Calculated properties

Calculations on TiAlBr6 (R-3) with DFT-PBEsol yield a density of states within about 0.2 eV of the Fermi energy of 0.555 states/eV per atom, a spin polarization near the Fermi level of 99.73 %, a G_VRH of 25.02 GPa, an E_VRH of 59.79 GPa, an elastic stiffness coefficient c11 of 57.35 GPa and an elastic stiffness coefficient c12 of 9.67 GPa.
With WC, we obtain for LaNi4In (Cmmm) a calculated VBM–CBM gap of 0.00 eV.
Calculations on NiAs-type beryllium selenide with DFT-PBEsol yield an average volume per atom of 14.5 Å³ per atom.
Calculations on CrFe2Co (I-4m2) with MACE-MPA-0 (machine-learned potential) yield an average volume per atom of 10.9 Å³ per atom.